With PET-OMat-S (machine-learned potential), we obtain for the tin antimonide Sn3Sb4 in P6_3/m, #176 (remark: without LO-TO splitting) an ω_max(Γ) of 163 1/cm. With rigid-ion Morse (force field), we obtain for BaSrTiSnO6 in Pmmm, #47 (-1.2% equibiaxial strain in (100)) a total energy per atom referenced to zero strain of 3.427 meV atom⁻¹ and an average in-plane normal stress (+ tensile, − compressive) of -3.588 GPa. With BLYP, we obtain for wolframite-type NiWO4 (-2.4% uniaxial deformation along [100]) a magnetic moment of 0.33 Bohr magnetons per atom. Calculations on GaBP2 in P3m1, #156 with SCAN yield a min. optical phonon freq. at Γ (imag. as negative) of 116.6 1/cm. Calculations on ordered In0.5Ga0.5N in Cm, #8 (under +3.6% shear between [100] and [010]) with PBE+D3(BJ) yield a CBM effective mass of 0.06 m0. With WC, we obtain for GaAl2PAs2 in P3m1, #156 (under biaxial strain of +2% in the (0001) plane, other dimensions fixed) a total energy per atom referenced to zero strain of 9.966 meV atom⁻¹ and an average in-plane normal stress (+ tensile, − compressive) of 3.488 GPa. With r²SCAN, we obtain for a two-dimensional crystal of HfSnS2Se2 (uniaxially strained in-plane by +2%, normal to a shortest lattice vector) a total energy per atom referenced to zero strain of 2.662 meV atom⁻¹ and a uniaxial stress (tension positive) of 1.054 N/m. Calculations on Zr4Al2CN in P-3m1, #164 with PBE yield a density of states within about 0.4 eV of the Fermi energy of 0.375 states/eV per atom.